DFT results

Q: What does HSE12s+SOC give for ullmannite-type IrBiSe(001) (6.3 Å thick film)?
A: The CBM depth below vacuum is 4.2 eV.

Q: What does r²SCAN give for a 2D sheet of Pt3Sn2SeS9 [Cm, no. 8] (2-layer stack) (remark: doubtful)?
A: The CBM depth below vacuum is 4.9 eV.

Task: estimate the TASK result for a neutral sulfur-site vacancy (6-fold site) in a sheet of Sb2STe2 (40-atom supercell) (remark: doubtful: the cells may differ in a second way, such as a distortion that only some of them made, so their differences needn't come from the stated change).
Answer: CBM depth below vacuum 3.9 eV

Q: What does PBEsol give for SrPS4(001) [P-1, no. 2] (14.9 Å thick film)?
A: The CBM depth below vacuum is 3.8 eV.

Q: What does PBEsol+D3 give for ordered Cd0.6Hg0.4Te(100) [Imm2, no. 44] (6.9 Å thick film)?
A: The CBM depth below vacuum is 3.8 eV.

Task: estimate the r2SCAN+rVV10 result for UPb2TeO8(001) [P21/c, no. 14] (11.9 Å thick film).
Answer: CBM depth below vacuum 4.1 eV

Task: estimate the r²SCAN result for the (010) surface of MgHgS2 [Cm] (5.7 Å film).
Answer: CBM depth below vacuum 3.5 eV

Task: estimate the r²SCAN result for Al2GeSe(110) [I-42d, no. 122] (4.1 Å thick film).
Answer: CBM depth below vacuum 3.7 eV

Task: estimate the r2SCAN+D3(BJ) result for a 2D sheet of ordered Hf0.5Ti0.5PtSe4 [C2, no. 5] (2-layer stack) (remark: doubtful: the k-points may have missed a band edge, or a crossing of bands).
Answer: CBM depth below vacuum 4.9 eV

Q: What does HISS give for ordered Cd0.5Zn0.5S(010) [Pmc21, no. 26] (13.8 Å thick film)?
A: The CBM depth below vacuum is 3.6 eV.

Task: estimate the N12-SX result for the (11-20) surface of Sc6TeO12 [R-3] (9.2 Å film).
Answer: CBM depth below vacuum 1.5 eV

Task: estimate the HSEsol+SOC result for Y2LuScO6(11-20) [P-6m2, no. 187] (3.6 Å thick film).
Answer: CBM depth below vacuum 1.7 eV

Task: estimate the PBEsol result for KAuTe2(100) [P4/mbm, no. 127] (16.1 Å thick film).
Answer: CBM depth below vacuum 4.2 eV

Q: What does HSE06 give for a 2D sheet of Sn3S4Se2?
A: The CBM depth below vacuum is 5.0 eV.

Q: What does BEEF-vdW give for Sr2HgAsSb(010) [Cmc21, no. 36] (16.7 Å thick film)?
A: The CBM depth below vacuum is 2.8 eV.

Q: What does r²SCAN give for Cd3Se2Te(010) [Fdd2, no. 43] (19.8 Å thick film)?
A: The CBM depth below vacuum is 4.4 eV.